Simulation summary

When MnGaSi [P4/nmm] is calculated with r2SCAN, the volume is 14.1 Å³/atom. When monoclinic AuVSe₃ [P2/m] is calculated with r²SCAN+rVV10 (remark: the magnetic order is undecided), the largest atomic moment is 1.32 μB, the magnetisation is 0.11 T, the size of the spin polarisation at Fermi level is 44 % and the lead of parallel spins over the best other order is 0.0 meV per magnetic atom. When monoclinic LaGeP₂ [C2/m] is calculated with r²SCAN+rVV10, the formation energy is -0.88 eV/atom. When cubic Cu₄VSe₄ [P-43m] is calculated with r2SCAN, the volume is 19.3 Å³/atom. When hexagonal ZrTa₂Ge₃ [P-6m2] is calculated with r2SCAN, the volume is 18.6 Å³/atom. When monoclinic GaSn₃Sb [C2/m] is calculated with r²SCAN+rVV10, the shear modulus is 27 GPa and the Young's modulus is 69 GPa. When hexagonal Hf₂B₂Bi [P-6m2] is calculated with r2SCAN, the density is 12.86 g/cm³, the energy above competing phases is 164 meV/atom, the cohesive energy is 6.06 eV/atom and the states at Fermi level is 0.35 per eV per atom. When tetragonal Mn₂FeIr [P4/mmm] is calculated with r2SCAN, the bulk modulus is 159 GPa.